Simulation summary

CdCuO3Zn (P4mm); MACE-MPA-0 (machine-learned potential) (remark: doubtful: it includes the strain energy of another functional's geometry); E_form -0.79 eV atom⁻¹
Si2TiW (Pmc2_1); LDA (remark: doubtful: it includes the strain energy of another functional's geometry); E_form -0.45 eV atom⁻¹
Ga4SSe2Te (P3m1); PBE+D3 (remark: doubtful: it includes the strain energy of another functional's geometry); E_form -0.55 eV atom⁻¹
Ga3InP2Sb2 (Pm); GGA-PBE; E_form -0.16 eV atom⁻¹
Al2HfO6Sr (I-42m); SevenNet-l3i5 (machine-learned potential); E_form -3.01 eV atom⁻¹
Al4GaN6Sc (P3m1); GGA-PBE; E_form -1.24 eV atom⁻¹
K3TaNb2O9 (P4mm); GGA-PBE; E_form -2.60 eV atom⁻¹
MgGe2O5 (Cmcm); LAK (remark: doubtful: it includes the strain energy of another functional's geometry); E_form -2.13 eV atom⁻¹
IMn2P (P3m1); LDA (remark: not the ground state; doubtful: it includes the strain energy of another functional's geometry); E_form 0.41 eV atom⁻¹
NbO6SbSn2 (Pmm2); GGA-PBEsol; E_form -1.52 eV atom⁻¹
AlAs2Ga4P3 (Cm); GGA-PBEsol; E_form -0.39 eV atom⁻¹
Cd2SSe (Cm); GGA-PBE (remark: doubtful: it includes the strain energy of another functional's geometry); E_form -0.64 eV atom⁻¹
CuO2Sn (Imma); rev-vdW-DF2; E_form -0.95 eV atom⁻¹
Ga3InN4 (R3m); MACE-MPA-0 (machine-learned potential); E_form -0.33 eV atom⁻¹
W2GeSi3 (Aem2); GGA-PBEsol; E_form -0.32 eV atom⁻¹
rutile HfO2 (P42/mnm); GGA-PBEsol (remark: doubtful: it includes the strain energy of another functional's geometry); E_form -3.62 eV atom⁻¹; vs measured: HfO2 (phase not stated): formation enthalpy -273.6 kcal/mol (298.15 K, combustion calorimetry)
Mg2PbTe4Zn (R3m); GGA-PBE; E_form -0.58 eV atom⁻¹
LaAg2 (P6/mmm); SCAN (remark: doubtful: it includes the strain energy of another functional's geometry); E_form -0.34 eV atom⁻¹
Co6Ge6Zr (P6/mmm); GGA-PBE; E_form -0.33 eV atom⁻¹
Sr2HfTiO6 (Amm2); GGA-PBEsol; E_form -3.37 eV atom⁻¹
PdPtSi2 (Cc); MACE-MPA-0 (machine-learned potential); E_form -0.63 eV atom⁻¹
LiTaO3 (Cmcm); MACE-MPA-0 (machine-learned potential); E_form -2.71 eV atom⁻¹; vs measured: LiTaO3 (hexagonal, R3c): formation enthalpy -1419.2 kJ/mol, or -2.9418 eV/atom (298 K)
AlInN5Sc3 (R3m); LDA (remark: doubtful: it includes the strain energy of another functional's geometry); E_form -1.63 eV atom⁻¹
TaAl5 (P6322); GGA-PBE; E_form -0.16 eV atom⁻¹